First-principles data

With DFT-LDA, we obtain for C54 TiGe2 in Fddd a shear elastic modulus of 99 GPa and an E of 238 GPa.